(2 1 0) Ba4MgSb3O12 surface (#229)
functional: DFT-r2SCAN
surface energy σ: 0.85 J/m2

(10-13) Ca2InS3 surface (#164)
functional: r2SCAN+rVV10
surface energy σ: 0.39 J/m2

CuHg3GaTe5 (C2221), (010) surface
functional: r2SCAN+rVV10
surface energy σ: 0.27 J/m2

(0 1 0) Cd2InAsS2 surface (#31)
functional: DFT-r2SCAN
surface energy σ: 0.43 J/m2

(10-12) SrNiH3 surface (#194), spin polarization neglected
functional: DFT-r2SCAN
surface energy σ: 0.80 J/m2

(1 2 1) Mg2SnGeSb4 surface (#82)
functional: DFT-r2SCAN
surface energy σ: 0.56 J/m2

(10-11) Ca6LaPt3 surface (#186)
functional: DFT-r2SCAN
surface energy σ: 0.68 J/m2

(2 0 1) Sb4TeSe5 surface (#11)
functional: r2SCAN+rVV10
surface energy σ: 0.28 J/m2

(3 3 1) HfNiGe surface (#216), spin polarization neglected
functional: DFT-r2SCAN
remark: may be polar
surface energy σ: 2.41 J/m2

(01-12) Mn2Al8C5 surface (#166)
functional: DFT-r2SCAN
surface energy σ: 1.42 J/m2

(0 1 3) MnFe8Rh3 surface (#47)
functional: DFT-r2SCAN
surface energy σ: 2.44 J/m2

(3 1 1) W3Al surface (#225)
functional: DFT-r2SCAN
surface energy σ: 2.89 J/m2